Q: What does r2SCAN give for the (105) surface plane of Cu2Au3 (#139)?
A: The work function is 5.01 eV.

Q: What does the study of a defect (r²SCAN, against HSE06's band edges) give for Ni_Y in scheelite-type yttrium vanadate?
A: The defect's formation energy in mid-gap, under the growth that favours it is 1.82 eV.

Task: estimate the PBEsol result for Sc4HfN4 (R-3m).
Answer: theoretical band gap 0.00 eV

Task: estimate the r²SCAN+rVV10 result for Ca3InSn3 (#12).
Answer: volume 28.9 Å³/atom

Q: What does r²SCAN+D4 give for Cd5OS4 (#119)?
A: The density is 5.12 g/cm³ and the energy above competing phases is 51 meV/atom.

Q: What does r2SCAN give for Hf3Cu4Ga4 (#71)?
A: The volume is 15.4 Å³/atom.

Q: What does r²SCANh give for Mg8Cd15ZnS24 (#1)?
A: The formation energy is -1.13 eV/atom.

Q: What does r2SCAN give for Er4Pb2C (I4/mmm)?
A: The elongation of the equilibrium shape is 1, the flatness of the equilibrium shape is 1.791, the share of the equilibrium shape on its main form of face is 49 %, the mean surface energy of the equilibrium shape is 0.95 J/m², the formation energy of a 5 nm particle is -0.547 eV per atom and the sphericity of the equilibrium shape is 0.83.

Q: What does r2SCAN give for Ga8Ta7VF48 (#1)?
A: The bulk modulus is 8 GPa.

Task: estimate the r2SCAN result for Zn6Ti36PN23 (#8) (without spin polarization).
Answer: volume 11.4 Å³/atom

Task: estimate the the study of adsorption in HSE06+D4 (starting from r²SCAN's structures) result for the (11-20) surface plane of Ta2Cr3Si (#194).
Answer: adsorption energy of H by HSE06+D4 -1.32 eV

Task: estimate the r2SCAN result for the (110) surface plane of La2Au3Ge (#69).
Answer: work function 3.42 eV

Task: estimate the r2SCAN result for Mn7Fe (#225).
Answer: energy of the cheapest swap of two unlike atoms -0.02 eV

Q: What does r²SCANh give for Cu2CdSnSeS3 (#8)?
A: The volume is 21.9 Å³/atom.

Q: What does r2SCAN give for the (001) surface of LiTi7Al24 (P4/mmm)?
A: The surface energy is 1.73 J/m2.

Task: estimate the r²SCAN+rVV10 result for LiSc3Pt4 (#229).
Answer: bulk modulus 143 GPa